orthorhombic HfAl in #51; DFT-PBE (remark: doubtful: it includes the strain energy of another functional's geometry); relative energy vs. P6̄m2 ordering: -104.2 meV/atom
orthorhombic AgRu in #51; MACE-MPA-0 (machine-learned potential); relative energy vs. P6̄m2 ordering: 2.022 meV/atom
trigonal WSSe in #156; GFN1-xTB (tight binding); relative energy vs. P6̄m2 ordering: 3.382 meV/atom
trigonal Mg₃ZnO₄ in #164, ordered, space group P3̄m1, 50% unlike pairs; DFT-PBE; relative energy vs. P6̄m2 ordering: -0.229 meV/atom